[rev-vdW-DF2] (NH2 + H)/Si(100)-(2×1) with one pair on every dimer and all pairs oriented alike along the row, band of the rock of CH3 bonded to C (mixed with the rock of CH2 bonded to C and N; the lower in wavenumber of 2 such; 2 modes per cell) at the reacting site after the step N-H* + Hf(NEtMe)4 → N-Hf(NEtMe)3* + HNEtMe, in-plane cell area of 1.2 nm² (remark: not checked against measurements; the product may have lower forms): IR intensity per cell with the field normal to the surface = 1.3 km/mol
[rev-vdW-DF2] cyclo[CH(SiH)CHCHCHCH]* → cyclo[CH(Si)CHCHCHCH]* + H* on Si/Ti-terminated Ti5Si3(0001) (remark: the program warned about an electronic state; the barrier may be too low, as DFT didn't follow the whole path; the barrier may be far too high, as the path may not begin at the reactant's lowest pose): Si-H bond length in the transition state (breaking bond) = 2.37 angstrom, TS imaginary mode frequency with a frozen slab (absolute value) = 124 cm^-1, zero-point energy correction to the forward activation energy = -0.06 eV
[transition-state theory on rev-vdW-DF2//r2SCAN+rVV10] α-cristobalite SiO2(101) at a hydroxyl coverage of 4.9 nm⁻² (one OH per silanol Si), reaction O-In(NMe2)2* + H2O → O-In(NMe2)(OH)* + HNMe2 (co-reactant's ligand exchange; following O-H* + In(NMe2)3 → O-In(NMe2)2* + HNMe2; the grafted In is bonded to one O and one OH of the surface), in-plane supercell area of 1.63 nm² (remark: r2SCAN+rVV10 missed its lab check on barriers; a barrierless path may exist; a lower path may exist; the products lie above the transition state; the starting surface has a lower form): base-10 logarithm of the forward reaction rate constant (s⁻¹) from the adsorbed complex at 100 °C = 10.0, base-10 logarithm of the forward reaction rate constant (s⁻¹) from the adsorbed complex at 200 °C = 10.6, base-10 logarithm of the forward reaction rate constant (s⁻¹) from the adsorbed complex at 300 °C = 11.0, base-10 logarithm of the forward reaction rate constant (s⁻¹) from the adsorbed complex at 400 °C = 11.3
[r2SCAN] substitutional gallium on an titanium site in a-TiB2, site-averaged (remark: not checked against measurements; a learned potential made the glass; some hops differ from the host atom's; sites were chosen for an easy hop of the host's atom): binding energy to a neighboring Ti vacancy (positive = attractive) = 0.26 eV
[RPBE//rev-vdW-DF2] reaction Rh(C2H4)2(Cp)* + H* → Rh(C2H4)2* + CpH* on Rh(100) (remark: this method puts whole depositions too far uphill; an adsorbate's ring lies on the surface, and has nearly left its metal): reaction energy E_rxn, non-interacting separate adsorbates = -0.83 eV
[transition-state theory on HSE06-D3(BJ)//r2SCAN+rVV10] (100) HfF4, ligand transfer F* + SiCl4 → Cl* + SiFCl3, which hands Cl to a top Hf atom (originally bonded to 6 F; already with 2 Cl in place of as many F), surface area of 1.52 nm² per cell (remark: r2SCAN+rVV10 missed its lab check on barriers): log10 of the rate of passing over the activation barrier in s⁻¹ per available site, gas reactant at 1 Torr, 150 °C = -12.3, log10 of the rate of passing over the activation barrier in s⁻¹ per available site, gas reactant at 1 Torr, 250 °C = -9.9, log10 of the rate of passing over the activation barrier in s⁻¹ per available site, gas reactant at 1 Torr, 350 °C = -8.3, log10 of the surface reaction rate constant in s⁻¹ at 150 °C, from the adsorbed state = -5.9, log10 of the surface reaction rate constant in s⁻¹ at 250 °C, from the adsorbed state = -2.7, log10 of the surface reaction rate constant in s⁻¹ at 350 °C, from the adsorbed state = -0.6
[ωB97X-D3(BJ)] the transition state of the gas-phase protolysis PtF6 + CH3CH(CH3)OH → Pt(CH3CH(CH3)O)F5 + HF, triplet path, step 2 of 2: r(Pt–F) of the scissile bond = 2.35 angstrom, Mayer bond index of the Pt-F bond that the reaction cleaves = 0.23, r(H–O) of the scissile bond = 3.36 angstrom, Mayer bond index of the H-O bond that the reaction cleaves = 0.00, d(Pt–O) for the bond formed by the reaction = 2.77 angstrom, Mayer bond order of the Pt–O bond formed in the reaction = 0.13
[r2SCAN with half a core hole] amorphous In-Ga-Zn-O (In:Ga:Zn = 2:1:3), O atom (neighbours Zn at 2.01 Å (which has 4 O), In at 2.14 Å (5 O), In at 2.14 Å (5 O), In at 2.37 Å (5 O)), quenched structure 2, no defects, broadening of 1 eV, energy axis shifted so the ZnO peak matches experiment (remark: such values missed their lab check; a learned potential made the glass): E_onset (O K-edge, σ = 0.25 Mb) = 531.49 eV, centre of gravity of the oxygen K-edge X-ray absorption spectrum over 528–548 eV = 538.13 eV, 1st peak energy in O K-XANES (of 2 peaks) = 533.1 eV, hν at the 2nd of 2 O K-edge absorption maxima = 538.6 eV
[r2SCAN ΔSCF on r2SCAN+rVV10 geometries] hydroxylated monoclinic HfO2(-111), with 2.3 terminal OH and 2.3 bridging OH per nm², surface Hf atom (bonded to 6 O, and to O of the adsorbate; 1.6 Å below the adsorbate-free surface's top heavy atom) beside intact adsorbed RuCpEt(CO)2, coverage 0.76 per nm² (remark: its lab check passed, but had no case like this; less sure for a transition metal in a compound): Hf 4f7/2 binding energy shift relative to the substrate peak = 0.29 eV, initial-state Hf 4f7/2 chemical shift referenced to the substrate signal = 0.24 eV, final-state contribution to the Hf 4f7/2 core-level shift relative to the substrate peak = 0.05 eV
[RPBE on r2SCAN geometries] NbB2 (niobium diboride) [P6/mmm, no. 191], vacancy-mediated migration of silver, on the Nb sublattice, in a pair with one Nb vacancy (remark: the same calculation in r2SCAN missed its lab check; an upper bound): extrinsic diffusion activation energy (fixed vacancy concentration) = 5.26 eV
[HSE06 ΔSCF on r2SCAN geometries] amorphous In-Ga-Zn-O (In:Ga:Zn = 1:4:1), Ga atom (neighbours O at 1.86, 1.87 and 1.90 Å; H at 1.55 Å; nearest metal Zn at 2.96 Å; 1.55 Å from the defect) at an O vacancy holding one H (charge +1; as H on metal; the missing O was bonded to 1 In and 3 Ga; nearest metals Ga at 1.9 Å, Ga at 2.1 Å, Ga at 2.5 Å, In at 2.5 Å and Ga at 3.2 Å) (remark: not checked against measurements; a learned potential made the glass; without the cell's charged background, about 0.2 eV higher per unit of positive charge): Ga 2p XPS binding energy shift vs. the mean over Ga atoms in the defect-free film = 0.33 eV
[rev-vdW-DF2] the transition state for diffusion of C into the Si/Ti-terminated C54-TiSi2(131) surface, axes a < b < c, 1.4 C atoms/nm², between its most stable site on the surface and that up to 2.15 Å deep (remark: the highest saddle may be that of a move along the surface; the saddle leads to a state with a displaced host atom): signed vertical distance of C above the clean slab's top atoms = 0.20 angstrom, nearest-neighbor C–Si distance = 1.84 angstrom, nearest-neighbor C–Ti distance = 2.06 angstrom, atoms-in-molecules (AIM) charge of carbon = -1.99 e